Calculated properties

- MgOsO3 in R-3: PET-OMat-S (machine-learned potential) elastic stiffness coefficient c$_{44}$ 92.58 GPa, Poisson's ratio (Voigt–Reuss–Hill average) 0.341, speed of sound (longitudinal, polycrystalline) 5.656 km/s, polycrystalline transverse sound velocity 2.776 km/s, Debye temperature from elastic constants 419.7 K
- trigonal YAlN$_{2}$ in P3m1, #156: PET-OMat-S+D3(BJ) (machine-learned potential) elastic stiffness coefficient c$_{44}$ 21.86 GPa, Poisson's ratio (Voigt–Reuss–Hill average) 0.368, speed of sound (longitudinal, polycrystalline) 6.636 km/s, polycrystalline transverse sound velocity 3.034 km/s, Debye temperature from elastic constants 422.2 K
- AuAlSe2 in P3m1: MACE-MPA-0 (machine-learned potential) elastic stiffness coefficient c$_{44}$ 6.70 GPa, Poisson's ratio (Voigt–Reuss–Hill average) 0.426, speed of sound (longitudinal, polycrystalline) 3.034 km/s, polycrystalline transverse sound velocity 1.087 km/s, Debye temperature from elastic constants 124.9 K
- Ga5N4As in R3m: PET-OMat-S (machine-learned potential) elastic stiffness coefficient c$_{44}$ 57.41 GPa, Poisson's ratio (Voigt–Reuss–Hill average) 0.280, theoretical Vickers hardness (H$_{v}$, empirical model) 9.639 GPa, speed of sound (longitudinal, polycrystalline) 5.984 km/s, polycrystalline transverse sound velocity 3.308 km/s, Debye temperature from elastic constants 459.1 K